Q: What does HSE06-D3(BJ)//r2SCAN+rVV10 give for bis(ethylcyclopentadienyl)ruthenium adsorbed on a full inhibitor layer of butyl(dimethylamino)dimethylsilane (bound by SiMe2(nBu)(NMe2) + H* → SiC6H15* + C2H7N; 0.7 per nm²) on methylated amorphous SiO<sub>2</sub> with 2.8 × 10¹⁴ Si-CH<sub>3</sub>/cm² and 1.4 × 10¹⁴ OH/cm² (SiOCH model) (1.45 nm² periodic slab model) (remark: not checked against measurements; one patch of a glass that a learned potential made; the slab may have a lower form)?
A: The ΔE<sub>ads</sub> for the molecularly adsorbed state (negative = stable) is -0.78 eV.